{"compound": "monoclinic Pd5B", "space_group": "P21/c, no. 14", "system": "C_i", "method": "PBEsol", "binding energy of a single interstitial C atom [eV]": -1.43, "ΔV on adding one C atom [Å³]": 7.8, "difference in total cell magnetic moment (with minus without one interstitial C atom) [Bohr magnetons]": 0.00}
{"compound": "(001)-oriented tetragonal AuInTe2 surface", "space_group": "I-42m, no. 121", "method": "r2SCAN", "remark": "on (001), next to Au", "dissociative adsorption barrier of gas-phase H2 (r2SCAN) [eV]": 1.032, "adsorption energy ΔE_ads of H2 dissociated into neighboring fragments, calculated with r2SCAN [eV]": 0.83, "H2 dissociation TS energy (r2SCAN) [eV]": 1.03}